First-principles data

ordered In1.5Al0.5O3 (R-3)
functional: r²SCAN
CBM effective mass: 0.24 m0